Computed values

Crystal, Space group, Functional, Remark, Result
MoFe₄, "I4/mmm, No. 139", r2SCAN with spin–orbit coupling, -, net spin magnetization 1.75 T
La₂Hf₂O₅Te₂, "I4/mmm, No. 139", r2SCAN+rVV10, -, density of states effective mass for electrons 0.98 m_e; effective conduction band density of states (300 K) 2.4e+19 cm⁻³; energy separation to the next conduction band 0.04 eV; hole mass 0.57 m_e; hole density-of-states effective mass 1.9 m_e; NV (300 K) 6.5e+19 cm⁻³
CsLu(SeO₄)₂, "P3̄, No. 147", DFT (r2SCAN), -, modulus of rigidity 14.0 GPa; elastic modulus 32.5 GPa; Poisson's ratio ν 0.16; density ρ 4.40 g/cc; modulus of hydrostatic compression 16.0 GPa; universal anisotropy index (5G_V/GR + KV/KR − 6) 0.85
La₂PdAg₃Sn₄, "P4̄m2, No. 115", DFT (r2SCAN), -, absorptive part of the interband relative permittivity at 0.5 eV 62; absorptive part of the interband relative permittivity at 0.75 eV 33; absorptive part of the interband relative permittivity at 1 eV 22; absorptive part of the interband relative permittivity at 1.25 eV 24; absorptive part of the interband relative permittivity at 1.5 eV 18; absorptive part of the interband relative permittivity at 2 eV 17
La₆Mg₂₃P, "Fm3̄m, No. 225", DFT (r2SCAN), -, average QTAIM charge of La 1.14 e; average QTAIM charge of Mg -0.22 e; average QTAIM charge of P -1.90 e
Th₃Co₃Sb₄, "I4̄3d, No. 220", DFT (r2SCAN), -, bare Drude plasma energy 0.94 eV; lowest plasmon excitation energy 15.55 eV; solar-weighted absorptance of an optically thick sample 53 %; fraction of daylight transmitted by a 10-nm-thick film 26 %; mean imaginary part of the interband dielectric function from 800 to 2500 nm 17
Cr3NiRh4, I4/mmm, DFT (r2SCAN), -, Vzz(Ni) -0.87 ×10²¹ V/m²; electric field gradient asymmetry η at the nickel nucleus 0.00; size of the Ni NMR quadrupolar coupling CQ 3.42 MHz; Ni NQR frequency ν_NQR (highest line) 1.71 MHz; Vzz(Rh) 2.63 ×10²¹ V/m²; electric field gradient asymmetry η at the rhodium nucleus 0.78
NbNi₂Ir, "Cmcm, No. 63", DFT (r2SCAN), -, absorptive part of the interband relative permittivity at 3 eV 28; absorptive part of the interband relative permittivity at 5 eV 11
calcium monosilicide (CaSi), "Cmcm, No. 63", DFT (r2SCAN), -, N_3d(EF) of Ca in states/(eV·Ca atom) 0.45; N_3p(EF) of Si in states/(eV·Si atom) 0.25
Mn₂Fe₅SiB₂, "P4/mbm, No. 127", DFT (r2SCAN), -, Mn local moment 3.51 μ_B
KGdFeO₃, "Cmcm, No. 63", r2SCAN+U, -, hole effective mass along the c axis 3.1 m_e; mh* along a 12 m_e; b-axis hole effective mass 13 m_e
Al₂SiS, "I4̄2d, No. 122", DFT (r2SCAN), -, mean atoms-in-molecules (AIM) basin volume for Al 7.8 Å³; mean atoms-in-molecules (AIM) basin volume for Si 39.0 Å³; mean atoms-in-molecules (AIM) basin volume for S 32.0 Å³
In3(BF4)F2, Cmcm, r2SCAN+rVV10, -, Vzz(B) -0.24 ×10²¹ V/m²; electric field gradient asymmetry η at the boron nucleus 0.54; size of the B NMR quadrupolar coupling CQ 0.232 MHz; B NQR frequency ν_NQR (highest line) 0.121 MHz
Ba6RhPt2Ag, R3, DFT (r2SCAN), "metallic, and in good metals electrons carry most of the heat", B/G 2.45; speed of sound (longitudinal) 2.47 km/s; transverse sound velocity 1.27 km/s; average elastic wave velocity vm 1.42 km/s; Debye temperature 124 K; minimum lattice thermal conductivity κ_min 0.24 W/(m K)
CaMgAg, "P6̄2m, No. 189", DFT (r2SCAN), -, bare plasma frequency ωpl 4.69 eV; rms Fermi velocity ⟨v_F²⟩^(1/2) 6.45 ×10⁵ m/s; product of resistivity and mean free path 15.3 ×10⁻¹⁶ Ω m²; smallest intraband plasma frequency 4.51 eV; highest plasma frequency ωp in any direction 5.05 eV; ρ0λ along the best axis 13.6 ×10⁻¹⁶ Ω m²
Nb₃As, "P4₂/n, No. 86", DFT (r2SCAN), -, "resistivity × MFP, worst axis 31.3 ×10⁻¹⁶ Ω m²"